DFT results

DFT (PBE) gives orthorhombic ZrO2 (zirconium dioxide) (space group Pca21) a directionally averaged hole effective mass (harmonic mean) of 1.922 m_0.
PBE+D3(BJ) predicts that beta-cristobalite silica (space group Fd-3m) (uniaxial [001] strain of +2.4%) (remark: doubtful) has a directionally averaged hole effective mass (harmonic mean) of 1.411 m_0.
DFT (PBE) predicts that Sc2GeSiO7 (space group Cm) (+4.5% shear strain between [010] and [001]) (remark: doubtful) has a directionally averaged hole effective mass (harmonic mean) of 2.977 m_0.
DFT (r2SCAN) predicts that orthorhombic Pb2SbNbO6 (space group Amm2) (+1.2% isotropic strain within the (001) plane) has a directionally averaged hole effective mass (harmonic mean) of 0.465 m_0.
DFT (PBEsol) predicts that orthorhombic Sc2InAlN4 (space group Pmmm) (+0.75% isotropic strain within the (001) plane) has a directionally averaged hole effective mass (harmonic mean) of 0.351 m_0, a ΔE vs. the undeformed cell of 1.675 meV/atom and a mean biaxial stress (tension positive) of 3.504 GPa.
r2SCAN+rVV10 gives KBiHf2O6 (space group I-42m) (remark: doubtful) a directionally averaged hole effective mass (harmonic mean) of 2.406 m_0.
DFT (PBEsol) gives monoclinic CuGaSi2O6 (space group C2/c) a directionally averaged hole effective mass (harmonic mean) of 4.913 m_0.
DFT (PBE) predicts that rhombohedral CdZn2Al2O6 (space group R3m) has a directionally averaged hole effective mass (harmonic mean) of 1.180 m_0.